Fe2NiPt (space group No. 47) by r²SCAN → average interband dielectric loss factor ε″ over the 800–2500 nm band 23
Zr2Pd3Pt3 (space group Pmmm) by r²SCAN → partial DOS of Zr 4d states at E_F per eV and Zr atom 0.30, partial DOS of Pd 4d states at E_F per eV and Pd atom 0.045, partial DOS of Pt 5d states at E_F per eV and Pt atom 0.028
Ti2Cu3Si (space group No. 194) by r²SCAN → imaginary part of the interband dielectric function at 3 eV 12, imaginary part of the interband dielectric function at 5 eV 8.1
AgCuNiF6 (space group P-1) by r2SCAN+U → average volume per atom 12.6 Å3/atom
SrCa5Ga6 (space group No. 65) by r²SCAN → CIELAB lightness L* 83, CIELAB a* 6, yellowness (b*) 9, colour coordinate C* (CIELAB) 11
Cs2BiGaBr6 (space group No. 87) by r2SCAN + spin-orbit coupling → VB spin splitting 0.00 meV, valence-band spin-splitting strength α_v 0.00 eV Å, CB spin splitting 0.00 meV, conduction-band spin-splitting coefficient α 0.00 eV Å
Mg3Ag3Sn (space group P63/m) by r²SCAN → CIELAB lightness L* 90, CIELAB a* -1, yellowness (b*) 0.00, colour coordinate C* (CIELAB) 1
Sr6ZnNb2O12 (space group No. 12) by HSE → calculated bandgap 3.67 eV
CsNaMg2Sb2 (space group P4mm) by r2SCAN+rVV10 → main component V_zz of the EFG tensor at Cs -3.42 ×10²¹ V/m², EFG asymmetry (Cs) 0.00, Cs quadrupolar coupling constant C_Q (absolute value) 0.284 MHz, highest-frequency Cs NQR line 0.061 MHz, main component V_zz of the EFG tensor at Na 1.15 ×10²¹ V/m², EFG asymmetry (Na) 0.00
K3La2NdO6 (space group C2/m) by r²SCAN → hole mass 4° off the a-axis 2.7 mₑ, hole effective mass along [010] 2.9 mₑ, hole effective mass m_h* at 4° from the (001) normal 18 mₑ
RhPd2AuIn4 (space group No. 166) by r²SCAN → formation energy from the elements -0.43 eV/atom
Ti2Mn2RhIrSi2 (space group No. 115) by r²SCAN → main component V_zz of the EFG tensor at Ti 0.88 ×10²¹ V/m², EFG asymmetry (Ti) 0.97, Ti quadrupolar coupling constant C_Q (absolute value) 5.24 MHz, highest-frequency Ti NQR line 1.01 MHz, main component V_zz of the EFG tensor at Rh 0.25 ×10²¹ V/m², EFG asymmetry (Rh) 0.00